Simulation summary

Formula	Symmetry	Functional	Result	experiment
Hf5NbRh4	No. 123	r²SCAN	plasma frequency 4.50 eV; rms Fermi velocity 4.40 ×10⁵ m/s; resistivity times mean free path 11.4 ×10⁻¹⁶ Ω m²; lowest plasma frequency 2.05 eV; highest plasma frequency 5.32 eV; resistivity times mean free path along best axis 8.32 ×10⁻¹⁶ Ω m²	-
Cs2Zn(SO4)2·6H2O Tutton's salt	-	r2SCAN shifted to the HSE06 gap	refractive index at 589 nm (at 32° from a) 1.53; refractive index at 589 nm (along b) 1.53; refractive index at 589 nm (at 15° from c) 1.54	refractive index 1.5151 (single crystal, at 434 nm, middle principal value)
LiPr4Ge4	No. 62	r²SCAN	volume 25.8 Å³/atom	-
LiH2At	Cmcm	r2SCAN+rVV10	electrons per atom (filled shells, H 1s) 1.0; band centre from the valence band top (filled shells, H 1s) -4.86 eV; electrons per atom (filled shells, At 6p) 5.6; band centre from the valence band top (filled shells, At 6p) -0.99 eV	-